Calculated properties

Task: estimate the r²SCAN + Landauer transport result for O at the Σ9 symmetric tilt GB in fcc Ir with boundary plane (114) and tilt axis [1-10] (substituting for Ir, 3.19 solute atoms per nm²) (remark: this method missed its lab check on pure metals' clean boundaries; a lower structure may exist; may not be converged).
Answer: specific resistance added to the clean boundary's 0.167 fΩ m², specific resistance 0.717 fΩ m², mean electron reflection probability 59.5 % and Landauer conductance per area 0.8300 ×10¹⁵ S/m²

Task: estimate the PBEsol + SOC + Landauer transport result for Ta solute at the Σ9 (114)[1-10] STGB in bcc W (substituting for W, 1.17 solute atoms per nm²) (remark: the same calculation in r2SCAN missed its lab check on pure metals' clean boundaries; may not be converged).
Answer: specific resistance added to the clean boundary's -0.020 fΩ m², specific resistance 1.58 fΩ m², mean electron reflection probability 56.0 % and Landauer conductance per area 0.3551 ×10¹⁵ S/m²

Q: What does PBEsol + Landauer transport give for W at the grain boundary of a Σ3 (112)[1-10] symmetric tilt bicrystal of fcc Cu (substituting for Cu, 1.6 solute atoms per nm²) (remark: the same calculation in r2SCAN missed its lab check on pure metals' clean boundaries; may not be converged)?
A: The specific resistance added to the clean boundary's is 0.577 fΩ m², the specific resistance is 0.681 fΩ m², the mean electron reflection probability is 43.4 % and the Landauer conductance per area is 0.6374 ×10¹⁵ S/m².